Simulation summary

Formula & Case & Method & Remark & IR intensity per cell from the dynamic dipole normal to the surface [km/mol] \\
\hline
amorphous SiO2 with 4.1 OH per nm² & band of the bend of OH bonded to Si (mixed with the Si-O stretch of OH bonded to Si; the lower in wavenumber of 2 such; one mode per cell) at the reacting site before the step O-H* + O-Hf(C5H5)(NMe2)2* → (O)2Hf(C5H5)(NMe2)* + HNMe2 (earlier: HfCp(NMe2)3 binds at O-H and loses NMe2 as HNMe2), 1.5 nm² cell & rev-vdW-DF2 & not checked against measurements; one small patch, and a learned potential made the glass & 11 \\